Simulation summary

According to HSE06 (relaxed in HSE06), interstitial O in amorphous In-Ga-Zn-O with an In:Ga:Zn atomic ratio of 1:4:1 (site in which it sits as a peroxide ion with charge 0, one O having Ga neighbours at 1.92, 1.95 Å and the other Ga at 2.03 Å plus Zn at 2.06 Å, Fermi level at E_CBM, μ_O = ½E_tot(O2)) (remark: a learned potential made the glass; not checked against measurements, and a related check on crystals missed; one site in one model; includes a lasting rearrangement of the glass) has a formation energy (charge -1) of -0.06 eV and a formation energy (charge -2) of -1.70 eV.
According to PBEsol on HSE06 geometries, the F–H complex (F_{O}–H_{i}) in hafnon (hafnium orthosilicate) (charge -1, spin 1/2, about C1 symmetry, nucleus: F with 1 Si at 1.98 Å, 1 H at 2.03 Å and 2 Hf at 2.25 to 2.26 Å, part of the defect, 2.26 Å from the atom with the most spin) (remark: this charge is never the stable one; in a test radical the isotropic part was over 25% off the all-electron value) has an isotropic ¹⁹F hyperfine coupling a of 6.44 MHz and an axial ¹⁹F hyperfine coupling b (A∥ = a + 2b) of 21.7 MHz.
At the r2SCAN+rVV10 level, ferroelectric orthorhombic (Pca2_1) Hf0.5Zr0.5O2(111) sandwiched between short-circuited Ir(111) electrodes (6 cation planes thick, ordered alloy, fcc Ir strained to fit the film, abrupt single-domain model, polarization counted from cubic fluorite, with 1/2 H added for each outermost cation at its top interface, polarized away from the top interface) (remark: the same calculation in HSE06 missed its lab check) shows an electron barrier (interface that the polarization points away from) of 2.21 eV, an electron barrier (interface that the polarization points toward) of 2.29 eV, a hole barrier (interface that the polarization points away from) of 2.36 eV and a hole barrier (interface that the polarization points toward) of 2.28 eV.
At the rev-vdW-DF2 level, an ordered monolayer of the phosphonic acid C10H6F17O3P (R-PO(OH)2 → RPO3H* + ½ H2, R = 1H,1H,2H,2H-perfluorodecyl) on bare (110)-oriented copper surface (packing density 2.79 molecules/nm², 1 per supercell) shows a number of gauche bonds in the tails of 0 per cell, a mean number of bonds to the surface of 4 per molecule and a mean bond length from the molecule's O to the surface's Cu of 2.16 Å.
At the transition-state theory on RPBE with PBEsol's prefactor level, an adsorbed Ir monomer at a type-B step (triangular microfacet) on Hf(0001) (remark: the same calculation in r2SCAN+rVV10 missed its lab check on barriers; the adatom is metastable, as it's lower once it enters or rearranges the surface; the program warned about an electronic state; the prefactor is assumed, and may be tenfold off) shows a rate per path of descending the step by exchange (25 °C) of 2.1 s⁻¹, a rate per path of descending the step by exchange (100 °C) of 560 s⁻¹, a rate per path of descending the step by exchange (250 °C) of 330000 s⁻¹ and a rate per path of descending the step by exchange (400 °C) of 1.1e+07 s⁻¹.
At the DFT-HSE06 level, a vacancy of Mo beside O on Te's site in free-standing monolayer 2H-MoTe2 (remark: not checked against measurements) shows a formation energy when neutral (from O2 gas, bcc Mo and solid Te) of 2.49 eV.
According to PBEsol on HSE06 geometries, Ge on Si's site next to Hf on Si's site in beta-Si3N4 [P63/m] (charge -1, spin 1/2, about C1 symmetry) (remark: this charge is never the stable one) has a net spin on all the Ge atoms of 0.00 electrons, a net spin on all the Hf atoms of 0.34 electrons, a net spin on all the N atoms of 0.32 electrons and a net spin on all the Si atoms of 0.34 electrons.
At the r2SCAN-D4//rev-vdW-DF2 level, the FeMn2(CO)14 crystal (molecular crystal, sp. gr. C2/m, Z(primitive) = 2) (remark: the same calculation in rev-vdW-DF2 missed its lab check on differences between like compounds; melting and decomposition are ignored; this method overstates metal-organics' vapor pressures, on average over tenfold) shows a log10 of the vapor pressure in Pa (25 °C) of -1.4, a log10 of the vapor pressure in Pa (75 °C) of 1.2, a log10 of the vapor pressure in Pa (125 °C) of 3.2 and a sublimation temperature at a vapor pressure of 1 Torr of 369 K.
At the HSE06 on r2SCAN geometries level, a Ga atom (bonded to 5 O; to 4 O without the defect; 3.67 Å from the defect) at an O vacancy holding one H (charge +1; as H on metal; the missing O was bonded to 1 In and 2 Ga; nearest metals Ga at 1.8 Å, In at 2.3 Å, Ga at 3.0 Å, Ga at 3.6 Å and Ga at 3.7 Å) in In-Ga-O in the amorphous phase (In:Ga at. ratio 1:5) (remark: such values missed their lab check; a learned potential made the glass; includes a lasting rearrangement of the glass) shows a quadrupole coupling C_Q of ⁷¹Ga of -14.0 MHz.
According to DFT-r2SCAN, an In atom (bonded to 6 O; 3.90 Å from the defect) at an O vacancy holding two H (charge 0; as two H on metals; the missing O was bonded to 2 In and 2 Zn; nearest metals In at 2.1 Å, Zn at 2.3 Å, In at 2.4 Å, Zn at 2.6 Å and Zn at 3.7 Å) in a-In–Ga–Zn–O with cation ratio In:Ga:Zn = 5:1:3 (remark: not checked against measurements; a learned potential made the glass; with the core hole its sign may differ) has an initial-state In 1s binding-energy shift (relative to its element's mean in the defect-free film) of -0.12 eV and an initial-state In 1s binding-energy shift (relative to the same atom without the defect) of 0.09 eV.
At the rev-vdW-DF2 level, the reaction SiH4* → SiH3* + H* on Si-terminated PtSi(011) (axes b < a < c) precovered with 5.7 F per nm² (periodic surface cell of 1.58 square nanometres) (remark: the layer has a lower arrangement that the search missed; the surface itself rearranges; counts from the reactant's rearranged layer) shows a Si-H distance in the transition state (breaking bond) of 2.10 Å, a magnitude of the transition state's imaginary frequency (rigid slab) of 174 cm-1, a net Bader charge on the adsorbate in the transition state of 0.42 e and a zero-point correction to the forward barrier of -0.02 eV.
According to r2SCAN+rVV10, the etch step *AsH + HBr(g) → Br (on 1 In) + *AsH-H (HBr splitting its H-Br bond; once the site has reacted with 1 HBr) on bare In0.5Ga0.5As(110) (1.46 nm² cell) (remark: the alloy is an ordered stand-in) has a change in the cell's outward dipole (at the transition state, from the surface before the step) of -0.08 e Å and a change in the cell's outward dipole (with the products adsorbed, from the surface before the step) of -0.20 e Å.
According to r2SCAN with HSE06 band edges, a substitutional Re impurity at the Si site (ReSi) in silicon carbodiimide nitride [Aea2, #41] (at chemical potentials of -0.14 eV (Re) and -2.98 eV (Si) with respect to the elemental reference phases) (remark: the host itself is unstable; the chemical potentials are unsure; not checked against measurements) has a formation energy with Fermi level at valence band top (charge +2) of -0.25 eV, a formation energy with Fermi level at valence band top (charge +1) of 0.70 eV, a formation energy with Fermi level at valence band top (charge 0) of 3.14 eV, a formation energy with Fermi level at valence band top (charge -1) of 7.10 eV, a formation energy with Fermi level at valence band top (charge -2) of 11.49 eV and a formation energy with Fermi level in mid gap of 3.14 eV.
At the HSE06 at r2SCAN's lattice level, Al on Zn's site next to P on Te's site in ZnTe [F-43m] (charge 0, C3v symmetry, local vibrational mode: the 3rd highest of 6 found about its light atoms, 2-fold degenerate) (remark: the defect has a further local mode, which wasn't calculated; further local modes may be missing) shows a harmonic wavenumber (64-site cell, one k-point) of 282 cm-1.
According to binary-encounter-Bethe (BEB) theory on G0W0 levels//ωB97X-D3(BJ), gaseous SiCl3(Me-amd) (name: trichloro(N,N'-dimethylacetamidinato)silane) (remark: not checked against measurements) has an electron-impact ionization rate coefficient (Maxwellian electrons, kT = 2 eV) of 6.5e-16 m³/s, an electron-impact ionization rate coefficient (Maxwellian electrons, kT = 3 eV) of 5.6e-15 m³/s, an electron-impact ionization rate coefficient (Maxwellian electrons, kT = 5 eV) of 3.8e-14 m³/s and an electron-impact ionization rate coefficient (Maxwellian electrons, kT = 10 eV) of 2e-13 m³/s.
According to r2SCAN+rVV10, W(NtBu)2(NMe2)2 adsorbed on bare AlN(10-10) (coverage 0.59 per nm², reacted: split into WC10H24N3 (on Al and N) and C2H6N (on Al), 1 W-N bond opened) (remark: not checked against measurements; other products may be lower) has a reactive adsorption energy from the gas (negative if exothermic) of -5.21 eV.